{"formula": "Al4MnO8", "sg": "P2_1/c, monoclinic", "xc": "HSE", "formation energy [eV per atom]": -2.77}
{"formula": "Lu2O3 (lutetium oxide)", "sg": "P4_2/nmc, tetragonal", "xc": "r²SCAN+rVV10", "formation energy [eV per atom]": -3.73, "lab value": "Lu2O3 (Ia-3): formation enthalpy -452.8 kcal/mol (298 K, combustion calorimetry)"}
{"formula": "Mg2O", "sg": "P-3m1, trigonal", "xc": "r²SCAN", "formation energy [eV per atom]": -1.95}
{"formula": "Ge2Se5", "sg": "C2/c, monoclinic", "case": "no spin", "xc": "r²SCAN+rVV10", "formation energy [eV per atom]": -0.20}